DFT results

rhombohedral InGaZnO4 (R3m) with Zr substituting for 25% of the Ga (3.1×10²¹ dopants per cm³), crystalline, Ga and Zn in distinct layers, ordered neutral dopants, lattice constants fixed at pristine r2SCAN values, SOC neglected; DFT-r2SCAN (remark: not checked against measurements); cell volume times rms matrix element of the dopant potential between conduction states separated by 1.12 Å⁻¹ and lying 2.69 eV from the band edge 63 eV Å³
rhombohedral InGaZnO4 (R3m) with Si substituting for 25% of the Ga (3.1×10²¹ dopants per cm³), crystalline, Ga and Zn in distinct layers, ordered neutral dopants, lattice constants fixed at pristine r2SCAN values, SOC neglected; LAK on r²SCAN geometries (remark: not checked against measurements); cell volume times rms matrix element of the dopant potential between conduction states separated by 1.12 Å⁻¹ and lying 2.69 eV from the band edge 43 eV Å³
InAs:Te (F-43m, [Te] = 1.1×10²¹ cm⁻³, 6.25% of the As sublattice), neutral dopants in a periodic supercell, lattice constants fixed at the undoped r2SCAN+rVV10 values, without SOC; HSE06 on r²SCAN geometries (remark: not checked against measurements); cell volume times rms matrix element of the dopant potential between conduction states separated by 1.03 Å⁻¹ and lying 1.19 eV from the band edge 16 eV Å³
4H-SiC (P63mc) doped with phosphorus to 1.0×10²¹ cm⁻³ (2.08% of the carbon sites), r2SCAN cell dimensions of the dopant-free crystal, periodic neutral dopants, h site 4-fold coordinated by Si, local point group 3m, spin-orbit effects excluded; HSE06 on r²SCAN geometries (remark: not checked against measurements; another form is close in energy, and other methods may prefer it); cell volume times rms matrix element of the dopant potential between conduction states separated by 1.18 Å⁻¹ and lying 0.00 eV from the band edge 55 eV Å³
β-Ga2O3 (C2/m) with Si on 4.17% of the Ga sites (1.6×10²¹ cm⁻³), periodic array of neutral dopants, site beside 4 O, at the undoped r2SCAN lattice, site symmetry m, no spin-orbit coupling; TASK on r²SCAN geometries (remark: not checked against measurements); cell volume times rms matrix element of the dopant potential between conduction states separated by 0.67 Å⁻¹ and lying 1.21 eV from the band edge 38 eV Å³
3C-SiC (F-43m) containing 3.0×10²¹ cm⁻³ of substitutional As_C (6.25% of the C sublattice), periodic dopants in the neutral charge state, lattice vectors of the r2SCAN-relaxed undoped host, spin-orbit effects omitted; DFT-r2SCAN (remark: not checked against measurements); cell volume times rms matrix element of the dopant potential between conduction states separated by 1.44 Å⁻¹ and lying 0.00 eV from the band edge 94 eV Å³
rhombohedral InGaZnO4 (R3m) with Lu substituting for 25% of the Ga (3.1×10²¹ dopants per cm³), crystalline, Ga and Zn in distinct layers, ordered neutral dopants, lattice constants fixed at pristine r2SCAN values, SOC neglected; DFT-r2SCAN (remark: not checked against measurements); cell volume times rms matrix element of the dopant potential between conduction states separated by 1.12 Å⁻¹ and lying 2.69 eV from the band edge 67 eV Å³
Si3Ge in the P-4m2 structure with 3.12% substitution of Ge by As (3.8×10²⁰ cm⁻³), ordered-alloy model without spin-orbit coupling, periodic arrangement of neutral dopant atoms, undoped bulk r2SCAN cell dimensions; TASK on r²SCAN geometries (remark: not checked against measurements); cell volume times rms matrix element of the dopant potential between conduction states separated by 0.57 Å⁻¹ and lying 0.21 eV from the band edge 41 eV Å³
GaN (space group P63mc) with 2.08% Sn occupancy of the Ga sites (9.2×10²⁰ Sn atoms per cm³), periodic dopants in the neutral charge state, lattice vectors of the r2SCAN-relaxed undoped host, spin-orbit effects omitted; HSE06 on r²SCAN geometries (remark: not checked against measurements); cell volume times rms matrix element of the dopant potential between conduction states separated by 0.61 Å⁻¹ and lying 1.21 eV from the band edge 170 eV Å³
InGaZnO4 (R3m) with Sn on 6.25% of the Ga sites (7.7×10²⁰ cm⁻³), crystal with Ga and Zn in separate layers, periodic array of neutral dopants, at the undoped r2SCAN lattice, no spin-orbit coupling; TASK on r²SCAN geometries (remark: not checked against measurements); cell volume times rms matrix element of the dopant potential between conduction states separated by 0.60 Å⁻¹ and lying 1.09 eV from the band edge 190 eV Å³
InGaZnO4 (R3m) with Hf on 25% of the Ga sites (3.1×10²¹ cm⁻³), crystal with Ga and Zn in separate layers, periodic array of neutral dopants, at the undoped r2SCAN lattice, no spin-orbit coupling; DFT-r2SCAN (remark: not checked against measurements); cell volume times rms matrix element of the dopant potential between conduction states separated by 1.12 Å⁻¹ and lying 2.69 eV from the band edge 58 eV Å³
SnO2 (P42/mnm) with W on 4.17% of the Sn sites (1.1×10²¹ cm⁻³), periodic array of neutral dopants, at the undoped r2SCAN lattice, no spin-orbit coupling; DFT-r2SCAN (remark: not checked against measurements; dopant states pin the Fermi level, so the carrier count is an estimate); cell volume times rms matrix element of the dopant potential between conduction states separated by 0.65 Å⁻¹ and lying 1.50 eV from the band edge 48 eV Å³
F-doped SnO2 (P42/mnm, 3.12% of O sites substituted, 1.7×10²¹ cm⁻³), periodic dopants in the neutral charge state, lattice vectors of the r2SCAN-relaxed undoped host, spin-orbit effects omitted; HSE06 on r²SCAN geometries (remark: not checked against measurements); cell volume times rms matrix element of the dopant potential between conduction states separated by 0.82 Å⁻¹ and lying 1.90 eV from the band edge 36 eV Å³
β-Ga2O3 (C2/m) with Mo on 4.17% of the Ga sites (1.6×10²¹ cm⁻³), periodic array of neutral dopants, site beside 6 O, at the undoped r2SCAN lattice, no spin-orbit coupling; LAK on r²SCAN geometries (remark: not checked against measurements); cell volume times rms matrix element of the dopant potential between conduction states separated by 0.67 Å⁻¹ and lying 1.21 eV from the band edge 48 eV Å³
InAs (F-43m) with Sn on 6.25% of the In sites (1.1×10²¹ cm⁻³), periodic array of neutral dopants, at the undoped r2SCAN+rVV10 lattice, no spin-orbit coupling; LAK on r²SCAN geometries (remark: not checked against measurements); cell volume times rms matrix element of the dopant potential between conduction states separated by 1.03 Å⁻¹ and lying 1.19 eV from the band edge 85 eV Å³
β-Ga2O3:Br (C2/m) with [Br] = 3.2×10²¹ cm⁻³ (5.56% of the O sites), periodic array of neutral dopants, site beside 3 Ga (1 of them tetrahedral), at the undoped r2SCAN lattice, no spin-orbit coupling; DFT-r2SCAN (remark: not checked against measurements; forms that distort the whole host were lower); cell volume times rms matrix element of the dopant potential between conduction states separated by 0.87 Å⁻¹ and lying 1.74 eV from the band edge 47 eV Å³
4H-SiC (P63mc) doped with germanium to 1.3×10²¹ cm⁻³ (2.78% of the carbon sites), neutral impurity under periodic boundary conditions, cubic-like (k) site surrounded by 4 Si, site-symmetry group 3m, cell held at the undoped r2SCAN lattice, without spin-orbit coupling; TASK on r²SCAN geometries (remark: not checked against measurements; another form is close in energy, and other methods may prefer it); cell volume times rms matrix element of the dopant potential between conduction states separated by 0.79 Å⁻¹ and lying 0.40 eV from the band edge 11 eV Å³
ZnO (P63mc) with Ge on 2.08% of the Zn sites (8.8×10²⁰ cm⁻³), periodic array of neutral dopants, at the undoped r2SCAN lattice, no spin-orbit coupling; DFT-r2SCAN (remark: not checked against measurements); cell volume times rms matrix element of the dopant potential between conduction states separated by 0.60 Å⁻¹ and lying 1.05 eV from the band edge 100 eV Å³
InP (space group F-43m) doped with 6.1×10²⁰ cm⁻³ Te occupying 3.12% of the P sublattice, neutral dopants in a periodic supercell, lattice constants fixed at the undoped r2SCAN+rVV10 values, without SOC; LAK on r²SCAN geometries (remark: not checked against measurements); cell volume times rms matrix element of the dopant potential between conduction states separated by 0.93 Å⁻¹ and lying 0.90 eV from the band edge 52 eV Å³
β-Ga2O3:Al (C2/m) with [Al] = 1.6×10²¹ cm⁻³ (4.17% of the Ga sites), periodic neutral impurity centers of C1h symmetry, 6 O in the first coordination shell, pristine r2SCAN lattice vectors, non-SOC calculation; LAK on r²SCAN geometries (remark: not checked against measurements; another form is close in energy, and other methods may prefer it); cell volume times rms matrix element of the dopant potential between conduction states separated by 0.67 Å⁻¹ and lying 1.21 eV from the band edge 21 eV Å³
Si3Ge in the P-4m2 structure with 2.08% substitution of Ge by Bi (2.5×10²⁰ cm⁻³), ordered-alloy model without spin-orbit coupling, periodic arrangement of neutral dopant atoms, undoped bulk r2SCAN cell dimensions; LAK on r²SCAN geometries (remark: not checked against measurements); cell volume times rms matrix element of the dopant potential between conduction states separated by 0.38 Å⁻¹ and lying 0.18 eV from the band edge 110 eV Å³
rhombohedral InGaZnO4 (R3m) with Lu substituting for 25% of the Zn (3.1×10²¹ dopants per cm³), crystalline, Ga and Zn in distinct layers, ordered neutral dopants, lattice constants fixed at pristine r2SCAN values, SOC neglected; TASK on r²SCAN geometries (remark: not checked against measurements); cell volume times rms matrix element of the dopant potential between conduction states separated by 1.12 Å⁻¹ and lying 2.69 eV from the band edge 23 eV Å³
SiGe (space group F-43m) doped with 8.7×10²⁰ cm⁻³ Sn occupying 3.7% of the Ge sublattice, ordered-alloy model without spin-orbit coupling, periodic arrangement of neutral dopant atoms, undoped bulk r2SCAN cell dimensions; TASK on r²SCAN geometries (remark: not checked against measurements); cell volume times rms matrix element of the dopant potential between conduction states separated by 1.07 Å⁻¹ and lying 0.12 eV from the band edge 7 eV Å³
GaN (space group P63mc) with 1.39% Te occupancy of the N sites (6.1×10²⁰ Te atoms per cm³), periodic dopants in the neutral charge state, lattice vectors of the r2SCAN-relaxed undoped host, spin-orbit effects omitted; TASK on r²SCAN geometries (remark: not checked against measurements); cell volume times rms matrix element of the dopant potential between conduction states separated by 0.40 Å⁻¹ and lying 0.65 eV from the band edge 130 eV Å³